Simulation summary

| crystal | symmetry | functional | result |
|---|---|---|---|
| Ca₂RhGe₂ | P4/mbm, No. 127 | DFT (r2SCAN) | Ca 3d partial density of states at the Fermi level per eV per Ca atom 0.23; Rh 4d partial density of states at the Fermi level per eV per Rh atom 0.53; Ge 4s partial density of states at the Fermi level per eV per Ge atom 0.002; Ge 4p partial density of states at the Fermi level per eV per Ge atom 0.32 |
| PbYAgS₃ | C2/m, No. 12 | DFT (r2SCAN) | principal EFG component Vzz at the Ag site -6.09 ×10²¹ V/m²; EFG asymmetry (Ag) 0.09; principal EFG component Vzz at the Pb site 14.4 ×10²¹ V/m²; EFG asymmetry (Pb) 0.28; principal EFG component Vzz at the Y site 0.90 ×10²¹ V/m²; EFG asymmetry (Y) 0.69 |
| Gd4FeO4Se4 | C2/m | DFT (r2SCAN) | average volume per atom 19.8 A^3/atom |
| NbNiRuRh | Pmmm | DFT (r2SCAN) | Js 0.050 T; spin polarisation at the Fermi level 16 % |